Computed values

| Formula | System | Method | Remark | Lowest harmonic frequency in the band [cm⁻¹] | Harmonic frequency ω of the band's highest-frequency mode [cm⁻¹] |
|---|---|---|---|---|---|
| hydroxylated α-cristobalite SiO2(101) (single silanols, 4.9 OH/nm²) | band of the umbrella of CH3 bonded to Si (3 modes per cell) at the reacting site before the step O-SiMe3* + ZrCl4 → O-ZrCl3* + SiMe3Cl (earlier: SiMe3(NMe2) binds at O-H and loses NMe2 as HNMe2), 1.6 nm² surface cell | r2SCAN+rVV10 | such values missed their lab check in r2SCAN+rVV10 | 1268 | 1279 |